| formula | system | method | remark | E_tot − E_tot(AbC AcB stacking) [meV per unit cell] |
|---|---|---|---|---|
| two-layer stack of MgBr2 atop HfSe2 in the antiparallel registry lying halfway between AbC AcB and AbC BaC | site order bottom to top, uppercase = anion, coherently strained layers | HSE06-D3(BJ) on r2SCAN+rVV10 geometries | not checked against measurements; sensitive to the layer spacing, which this method didn't relax | 20.83 |